TASK run on α-CoNaO2, +3% uniaxial strain parallel to [1-100] (remark: doubtful: the result may have an error that comes from the set-up or the analysis) finished: electron effective mass m* = 1.59 m0
LDA run on Ag2InTe4Y in I-4 (remark: doubtful) finished: electron effective mass m* = 0.19 m0
PBEsol run on GeMgO4Sn2, 2D slab, uniaxial strain εxx = +1.6%, x ∥ shortest lattice vector (remark: doubtful) finished: electron effective mass m* = 1.83 m0
LDA run on ordered InSe0.75S0.25 in P3m1 (remark: doubtful: the gap is so narrow that the bands may be inverted) finished: electron effective mass m* = 0.06 m0
PBE run on NaLaTi2O6 in Amm2 finished: electron effective mass m* = 0.59 m0
LDA run on ClMg2P in P-6m2 finished: electron effective mass m* = 0.28 m0
GLLB-SC run on H7ReSr3 in P63/mmc finished: electron effective mass m* = 0.95 m0
r2SCAN+SOC run on LiBiO2 in R-3m finished: electron effective mass m* = 0.40 m0
LDA run on Mg3CdGe4O8 in Pm finished: electron effective mass m* = 0.68 m0
r2SCAN+rVV10 run on BrClInK in Amm2 finished: electron effective mass m* = 0.36 m0
vdW-DF2 run on double perovskite La2MgO6Ti, P = 12 GPa finished: electron effective mass m* = 2.00 m0
PBEsol run on Ge2ZrSnO6 in R3m finished: electron effective mass m* = 0.73 m0
PBEsol run on 51R-SiC in R3m, +0.75% uniaxial strain along [0001] finished: electron effective mass m* = 0.48 m0 [experimental value: unstrained SiC (alpha, wurtzite, P63mc): electron mass 0.6 m_e (300 K)]
PBE run on grattarolaite (Fe3O7P), +2.4% isotropic strain within the (0001) plane (remark: not the ground state; doubtful) finished: electron effective mass m* = 2.85 m0
optB88-vdW run on AlAs3Ga2 in P63mc finished: electron effective mass m* = 0.03 m0
LDA run on cubic O3SrZr finished: electron effective mass m* = 0.46 m0
PBEsol run on AlBBaF2O3 in P-62c, +0.75% uniaxial strain parallel to [0001] finished: electron effective mass m* = 0.45 m0
PBEsol run on beta-F2Sn finished: electron effective mass m* = 0.66 m0
PBEsol run on CdSn2O5 in Cmcm, on the lattice of ZnSn2O5 finished: electron effective mass m* = 0.20 m0
PBE run on hexagonal perovskite Cl3CsMg, +1% biaxial strain in (0001), no Poisson relaxation finished: electron effective mass m* = 0.39 m0
PBEsol run on C2InNb in P63mc finished: electron effective mass m* = 0.48 m0
PBEsol run on SnSiO4 in C2, -1.5% uniaxial strain along [010] finished: electron effective mass m* = 0.64 m0
PW91 run on ordered Zr0.5Ti0.5O2 in P21 (remark: doubtful) finished: electron effective mass m* = 3.71 m0
LAK run on ordered PbS0.2Se0.4Te0.4 in R3m, +2.4% isotropic strain within the (0001) plane finished: electron effective mass m* = 0.18 m0